compound; space group; case; functional; surface energy [J/m2]
radium aluminum oxide (Ra4Al2O7); P21/c, no. 14; (100) face; r²SCAN; 0.55
D88 Zr5Si3(0001) surface; -; -; r²SCAN; 1.88